First-principles data

compound  system  functional  nearest-neighbor distance from the molecule's Si to surface N [angstrom]  nearest-neighbor distance from the molecule's H to surface Ti [angstrom]  nearest-neighbor distance from the molecule's N to surface Ti [angstrom]  max. Δd/d0 of the molecule's Si-H bonds on adsorption [%]  q_Bader of the adsorbed molecule [e]
pristine TiN(100)  SiH3(NSi2H6) adsorbed, 1.16 nm² cell  r2SCAN+rVV10  1.75  1.98  2.41  10  0.05